the (11$\bar{2}$0) Si$_4$C surface (R3m) (5.2 Å thin film) was studied in DFT-r2SCAN, where its average nearest-neighbor distance equals 2.077 Å, its slab thickness d between the centres of the outermost atoms equals 4.602 Å and its minimum interatomic distance equals 1.630 Å. Zn$_2$PBr (P3m1) was studied in DFT (LDA) (remark: doubtful: it includes the strain energy of another functional's geometry), where its formation enthalpy equals -0.43 eV per atom.